DFT-r2SCAN gives rhombohedral Sr6CdSn(BO3)6 [R-3] a pressure coefficient of the band gap dE_g/dP of 69.3 meV/GPa, a calculated ∂Eg/∂(ln V) of -5.71 eV, a calculated dE_g^dir/d ln V of -6.56 eV and a bulk modulus −V(∂P/∂V) of 82.5 GPa.

r2SCAN+U gives tetragonal K2MnCl2F4 [I4/mmm] a cell volume per atom of 21.2 Å3/atom.

DFT-r2SCAN gives trigonal RbNdCr2O8 [P-3m1] a Cr–O nearest-neighbor distance of 1.59 Å, a Nd–O nearest-neighbor distance of 2.35 Å and a Rb–O nearest-neighbor distance of 3.05 Å.

DFT-r2SCAN gives monoclinic Na2Mg2(SO4)3 [C2/c] a S–O nearest-neighbor distance of 1.46 Å, a Mg–O nearest-neighbor distance of 1.99 Å and a Na–O nearest-neighbor distance of 2.40 Å.

DFT-r2SCAN gives hexagonal Mg3Pd2PtGa3 [P-62m] a DOS at the Fermi level of 0.26 per eV per atom.

DFT-r2SCAN predicts that tetragonal SrMg9Ga2 [I41/amd] has a reflectivity for light of wavelength 450 nm of 79 %, a reflectivity for light of wavelength 550 nm of 76 %, a reflectivity for light of wavelength 633 nm of 77 % and a reflectivity for light of wavelength 650 nm of 77 %.

DFT-r2SCAN gives Ca2In5Bi [Pbam] an ε2^inter(3 eV) of 6.2 and an ε2^inter(5 eV) of 4.4.

DFT-r2SCAN predicts that ScWIr6 [P4/mmm] has an intraband plasma frequency of 4.96 eV, a root-mean-square Fermi velocity of 5.54 ×10⁵ m/s, a ρλ of 11.9 ×10⁻¹⁶ Ω m², a minimum plasma energy ħω_p of 4.75 eV, a largest intraband plasma frequency of 5.06 eV and a ρλ along the most favorable axis of 11.7 ×10⁻¹⁶ Ω m².

DFT-HSE06 gives monoclinic W2OF8 [P2/c] a calculated Eg of 2.07 eV.

r2SCAN+U predicts that Ba2LaCu2CoO7 [Pmmm] has a 11 component of the elastic stiffness tensor in Voigt notation of 225 GPa, a 12 component of the elastic stiffness tensor in Voigt notation of 108 GPa, a 13 component of the elastic stiffness tensor in Voigt notation of 67.6 GPa, a 22 component of the elastic stiffness tensor in Voigt notation of 246 GPa, a 23 component of the elastic stiffness tensor in Voigt notation of 70.4 GPa and a 33 component of the elastic stiffness tensor in Voigt notation of 157 GPa.

DFT-HSE06 predicts that monoclinic CaZnF4 [P21/c] has a calculated direct gap Eg^dir of 7.43 eV and a calculated E_gap with SO coupling of 7.36 eV.

DFT-r2SCAN predicts that tetragonal La2Mn2GeSi [P4mm] has a resistivity–mean free path product along the worst axis of 116 ×10⁻¹⁶ Ω m².

DFT-r2SCAN gives monoclinic Pt8Zn2Sb [C2/m] a volume-normalized absorption cross section of a small nanosphere in water (400–700 nm) of 15 μm²/μm³ and a volume-normalized absorption cross section of a small nanosphere in water (700–1350 nm) of 4.0 μm²/μm³.

DFT-r2SCAN gives tetragonal LiRhSn4 [I4/mcm] a resistivity–mean free path product along the worst axis of 55.9 ×10⁻¹⁶ Ω m².

r2SCAN shifted to the HSE06 gap gives NaNiH3 [Pm-3m] an optical absorption coefficient for vertical transitions at a wavelength of 589 nm of 0.00 per μm and an ideal PCE at 0.5 μm absorber thickness (direct transitions only) of 1.9 %.

DFT-r2SCAN gives RbK2VO4 [I-42m] a hole effective mass in the ab plane of 4.8 m₀.